Calculated properties

hexagonal calcium vanadium germanide CaVGe3(10-10) slab in P6_3/mmc, #194, 5.3 Å thick layer by HSE06 (remark: doubtful: it includes the strain energy of another functional's geometry) -> surface energy γ 0.98 J m⁻²